Calculated properties

| Formula | Case | Method | Remark | Enthalpy of the singlet transition state for step 2 of 2 relative to the separated reactants at 298 K [kJ mol⁻¹] |
|---|---|---|---|---|
| gas-phase protolysis Sc(Me-amd)Cp2 + HCl → ScCp2Cl + HMe-amd | HMe-amd: N,N'-dimethylacetamidine, Me-amd: N,N'-dimethylacetamidinate | PBE0-D3(BJ)//ωB97X-D3(BJ) | the same calculation in ωB97M-V missed its lab check on activation energies | -18.4 |